* substitutional Pt at the Ru site 4.2 Å below the Ru/Si-terminated (110) surface of CsCl-type RuSi: rev-vdW-DF2 (remark: this method missed its lab check on pure metals) reaction energy ΔE for host + Pt(s) → Pt-substituted host + Ru(s) 0.64 eV